Computed values

Formula	Theory	Remark	Result
Al0.6875Ga0.3125As0.875P0.125/Ga0.8125Al0.1875As interface, (110) orientation, at the in-plane lattice constant of GaAs	HSE06 + SOC	-	conduction band offset ΔE_c (positive if lower in the first layer) -0.105 eV; valence band offset ΔE_v (positive if lower in the second layer) -0.334 eV; calculated bandgap of the first layer 1.97 eV; calculated bandgap of the second layer 1.53 eV
Al0.3125Ga0.6875As0.5625P0.4375/AlAs on AlP0.8125Sb0.1875(001)	HSE06 + SOC	-	conduction band offset ΔE_c (positive if lower in the first layer) -0.259 eV; valence band offset ΔE_v (positive if lower in the second layer) 0.183 eV; calculated bandgap of the first layer 1.96 eV; calculated bandgap of the second layer 1.88 eV
Ge0.28125Si0.71875/Sn0.125Si0.875 interface, (001) orientation, at the in-plane lattice constant of Sn0.125Si0.875	HSE06 + SOC	-	conduction band offset ΔE_c (positive if lower in the first layer) 0.0515 eV; calculated bandgap of the first layer 0.803 eV; calculated bandgap of the second layer 0.829 eV
Ga0.4375In0.5625As/InP interface, (001) orientation, at the in-plane lattice constant of InP	HSE06 + SOC	-	conduction band offset ΔE_c (positive if lower in the first layer) 0.330 eV; valence band offset ΔE_v (positive if lower in the second layer) 0.453 eV; calculated bandgap of the first layer 0.601 eV; calculated bandgap of the second layer 1.38 eV
Ga0.25Al0.75N/Ga0.4375Al0.5625N interface, (0001) orientation, at the in-plane lattice constant of Ga0.25Al0.75N	HSE06 + SOC	-	conduction band offset ΔE_c (positive if lower in the first layer) -0.275 eV; calculated bandgap of the first layer 4.92 eV; calculated bandgap of the second layer 4.50 eV
GaAs0.4375Sb0.5625/Al0.375Ga0.625As0.625Sb0.375 on InP(001)	HSE06 + SOC	-	conduction band offset ΔE_c (positive if lower in the first layer) 0.241 eV; valence band offset ΔE_v (positive if lower in the second layer) 0.288 eV; calculated bandgap of the first layer 0.693 eV; calculated bandgap of the second layer 1.22 eV
GaAs/GaP on AlP(110)	HSE06 + SOC	-	conduction band offset ΔE_c (positive if lower in the first layer) 0.219 eV; valence band offset ΔE_v (positive if lower in the second layer) 0.746 eV; calculated bandgap of the first layer 1.24 eV; calculated bandgap of the second layer 2.20 eV
SrTiO3/CaTiO3 interface, (001) orientation, at the in-plane lattice constant of NaNbO3	a dielectric-dependent hybrid + SOC	this method failed a lab check: barrier for electrons	conduction band offset ΔE_c (positive if lower in the first layer) 0.193 eV
GaP0.8125As0.1875/GaAs interface, (001) orientation, at the in-plane lattice constant of GaP0.8125As0.1875	HSE06 + SOC	-	conduction band offset ΔE_c (positive if lower in the first layer) -0.102 eV; valence band offset ΔE_v (positive if lower in the second layer) -0.566 eV; calculated bandgap of the first layer 2.12 eV; calculated bandgap of the second layer 1.45 eV
In0.75Al0.25As0.5625P0.4375/Al0.4375In0.5625As interface, (001) orientation, at the in-plane lattice constant of InP	HSE06 + SOC	-	conduction band offset ΔE_c (positive if lower in the first layer) 0.0621 eV; valence band offset ΔE_v (positive if lower in the second layer) -0.0744 eV; calculated bandgap of the first layer 1.31 eV; calculated bandgap of the second layer 1.29 eV
Cd0.4375Zn0.5625S/Zn0.6875Mg0.3125S0.5625Se0.4375 interface, (001) orientation, at the in-plane lattice constant of MgS0.6875Se0.3125	HSE06 + SOC	-	conduction band offset ΔE_c (positive if lower in the first layer) 0.431 eV; valence band offset ΔE_v (positive if lower in the second layer) -0.0505 eV; calculated bandgap of the first layer 2.49 eV; calculated bandgap of the second layer 2.88 eV
In0.1875Al0.0625Ga0.75As/Al0.125Ga0.875As0.9375Sb0.0625 interface, (001) orientation, at the in-plane lattice constant of GaAs	HSE06 + SOC	-	conduction band offset ΔE_c (positive if lower in the first layer) 0.187 eV; valence band offset ΔE_v (positive if lower in the second layer) 2.09e-05 eV; calculated bandgap of the first layer 1.12 eV; calculated bandgap of the second layer 1.31 eV
GaP0.75As0.25/In0.0625Al0.75Ga0.1875As0.3125P0.6875 interface, (001) orientation, at the in-plane lattice constant of In0.1875Ga0.8125P	HSE06 + SOC	-	conduction band offset ΔE_c (positive if lower in the first layer) -0.358 eV; valence band offset ΔE_v (positive if lower in the second layer) 0.379 eV; calculated bandgap of the first layer 2.02 eV; calculated bandgap of the second layer 2.04 eV
MgSe0.5S0.5/In0.125Ga0.875As0.75P0.25 interface, (110) orientation, at the in-plane lattice constant of Ge	HSE06 + SOC	this method failed a lab check: barrier for electrons	conduction band offset ΔE_c (positive if lower in the first layer) -0.485 eV
Al0.375Ga0.625Sb/InAs0.9375Sb0.0625 on In0.9375Al0.0625As(001)	HSE06 + SOC	-	conduction band offset ΔE_c (positive if lower in the first layer) -1.22 eV; valence band offset ΔE_v (positive if lower in the second layer) 0.380 eV; calculated bandgap of the first layer 1.05 eV; calculated bandgap of the second layer 0.215 eV
β-AlGaO3/β-AlGa0.75In0.25O3 interface, (001) orientation, at the in-plane lattice constant of β-Ga2O3	a dielectric-dependent hybrid + SOC	-	conduction band offset ΔE_c (positive if lower in the first layer) -0.376 eV; calculated bandgap of the first layer 6.04 eV; calculated bandgap of the second layer 5.71 eV